DFT results

We ran r2SCAN+rVV10 on PbTe₃ (P4/mmm) and found that its bulk modulus K is 49 GPa.

When Li2TiO3 (C2/m) is calculated with HSE06, the computed band gap is 4.72 eV.

We ran r2SCAN+U on PdCr₂O₆ (Pnnm) and found that its crystal density is 5.50 g cm⁻³ and its energy above the convex hull of competing phases is 54 meV/atom.

When wolframite-type magnesium wolframate is calculated with r2SCAN+U, the 4-phonon to total scattering rate ratio τ_4ph⁻¹/τ_tot⁻¹ for heat-carrying modes (phonon BTE, r2SCAN+U, 300 K) is 4.0 % and the enhancement of lattice thermal conductivity by isotopic purification at 300 K (r2SCAN+U) is 1.03 %.

We ran an independent-particle absorption spectrum (r2SCAN, shifted to G0W0's gap) on Ga4GeSb2Se (I-4) and found that its computed blueshift of the optical absorption onset from the electronic band gap is 0.12 eV, its birefringence at 589 nm is 0.262 and its real part of the complex refractive index at 589 nm is 4.60.

We ran r2SCAN+rVV10 on zavaritskite (bismuthyl fluoride) and found that its ΔEf is -2.01 eV atom⁻¹.

When BiTiRuO₆ (P312) is calculated with Boltzmann equation in r2SCAN (remark: without scattering by spins), the max-to-min anisotropy ratio of the phonon thermal conductivity at 300 K from r²SCAN BTE calculations is 1.32, the minimum principal component of κph(300 K) from the BTE at the r²SCAN level is 2.30 W/(m K) and the r2SCAN direction-averaged lattice thermal conductivity κL at 300 K is 2.8 W/(m K).

When the NaCaBi(10-11) surface (P-62m) is calculated with r2SCAN, the surface energy γ is 0.52 J/m^2.

We ran r2SCAN on PdTe5 (P2/m) and found that its bulk modulus K is 34 GPa.

We ran strained cells' levels (r2SCAN, without spin-orbit coupling) on NaInCl3 (P21) (temperature: 900, bands: hse06, carriers: electrons, doping: 19) and found that its electron deformation potential is 1.5 eV.

We ran PBEsol on the YCo₂B₂C(112) surface (I4/mmm) (spin polarisation off) and found that its work function φ is 4.27 eV.

We ran HSE06, intrinsic part, bands filled at 300 K on ZrGeTe (P4/nmm) and found that its intrinsic spin Hall conductivity calculated with HSE06 is -288 ħ/e S/cm and its unconventional spin Hall conductivity (HSE06, spin polarisation along the spin flow) is 65 ħ/e S/cm.

We ran r2SCAN+rVV10 on the (102) surface of LaCuOS (P4/nmm) and found that its ionization energy is 3.69 eV.

When Tm2Mo3Si4 (P21/c) is calculated with r2SCAN, the elastic shear modulus is 109 GPa and the Young's modulus of elasticity is 269 GPa.

As measured, FePO4 (α, trigonal, P3121) has a density of 3.02 g/cm³. We ran r2SCAN+U on ferric orthophosphate (FePO₄) (Imma) and found that its crystal density is 3.39 g cm⁻³ and its energy above the convex hull of competing phases is 18 meV/atom.

When TiCu (P4/nmm) (gap: HSE06, wavelength: 248, period: 100, width: 30, height: 150) is calculated with PBEsol, with independent particles, the n (film, λ = 248 nm) is 1.19 and the imaginary refractive index k of the film at 248 nm is 2.45.

In experiments on ZrGe (Pnma), the band gap is 0 eV (metallic, no gap). We ran r2SCAN on FeB-type zirconium monogermanide and found that its computed band gap is 0.00 eV.

We ran HSE06 on Mg₂CdZn₂Te₅ (C2) and found that its average volume per atom is 32.1 A^3/atom.

When HfSnSi₄O₁₂ (C2/c) is calculated with r2SCAN, of the electrons alone, at long wavelengths, the birefringence Δn is 0.029 and the refraction index is 1.693.

When Hf₈ON₂ (C2/m) is calculated with r2SCAN, the net spin moment is 0.00 μB per atom.

When the Nb₆InSb(111) surface (Pm-3) is calculated with r2SCAN, the surface energy γ is 2.04 J/m^2.

When WMo₃ (Fm-3m) is calculated with G0W0 from r2SCAN, the G0W0 quasiparticle lifetime of electrons 2 eV above the Fermi level is 12.3 fs, the inelastic mean free path (IMFP) of 2 eV electrons from G₀W₀ is 6.1 nm, the inelastic mean free path (IMFP) of 5 eV electrons from G₀W₀ is 1.6 nm, the inelastic lifetime τ of 2 eV holes in the G0W0 approximation is 14.5 fs and the G0W0 hole inelastic mean free path at 2 eV is 7.5 nm.

When ZnTe (F-43m) is calculated with r2SCAN+rVV10, the maximum M2 (longitudinal acoustic mode) is 11.83 10⁻¹⁵ s³/kg, the maximum Brillouin figure of merit n⁷p²/(ρv) is 36.0 10⁻⁹ m² s/kg, the mean refractive index change per unit pressure is -3.68 10⁻³ per GPa and the stress-optical constant C_max is 32.39 per TPa.

We ran PBEsol on La₃Rh₄Ge₄ (Immm) and found that its net spin moment is 0.00 μB per atom.

When CsCu₂TaSe₄ (Ama2) is calculated with r2SCAN, the ΔEf is -0.91 eV atom⁻¹.

We ran r2SCAN on BaPd₂P₂ (I4/mmm) and found that its elastic shear modulus is 43 GPa and its Young's modulus of elasticity is 114 GPa.

When Ba₃Ta₂O₇ (I4/mmm) is calculated with r2SCAN, the elastic shear modulus is 71 GPa and the Young's modulus of elasticity is 184 GPa.

When HgZnO2 (R-3m) is calculated with HSE06, the net spin moment is 0.00 μB per atom.

We ran r2SCAN on MnCo2Ga4 (P4/mmm) (remark: the magnetic order is undecided) and found that its max. atomic moment is 3.10 Bohr magnetons, its saturation magnetisation μ_0M_s is 0.00 T, its absolute spin polarisation at the Fermi level is 0.00 % and its ferromagnetic stabilization energy relative to the lowest competing magnetic order is -2 meV per magnetic atom.

When TbGa (Cmcm) is measured, the saturation moment per atom is 4.5 μB (CrB type). When TbGa (Cmcm) is calculated with r2SCAN (remark: 4f moments left out), the max. atomic moment is 0.09 Bohr magnetons, the saturation magnetisation μ_0M_s is 0.06 T, the absolute spin polarisation at the Fermi level is 38 % and the ferromagnetic stabilization energy relative to the lowest competing magnetic order is 9 meV per magnetic atom.

We ran r2SCAN, from the optical spectrum on TiNiP₂ (P6₃/mmc) and found that its ħω_p (Drude) is 4.00 eV.

We ran r2SCAN+rVV10 on Zr₄AsTe₅ (P3m1) and found that its average volume per atom is 27.3 A^3/atom.